Simulation summary

ωB97M-V/SMD//B3LYP-D4 predicts that the second transition state in the aqueous cleavage of the Si-Si bond of SiH2(OH)-SiF3 (a cluster model of silicon) by water (3 further explicit waters, in pure water, associative path; at this point: H transfer) has a Si-Si Wiberg bond order (bond to the leaving group) of 0.71, an intrinsic atomic orbital charge on the central Si of 1.01 e and an intrinsic atomic orbital charge on the leaving Si of 1.42 e.